Computed values

We ran DFT (r2SCAN) on a symmetric Σ5 [001] tilt grain boundary on the (310) plane of CsCl-type NiAl containing Mo in place of Ni (GB solute coverage = 3.86 atoms nm⁻²) and found that its minimum Mo-Al distance is 2.69 Å, its minimum Mo-Ni distance is 2.79 Å, its shortest molybdenum-molybdenum distance is 2.86 Å and its dilation normal to the GB plane relative to the clean GB is 0.21 Å.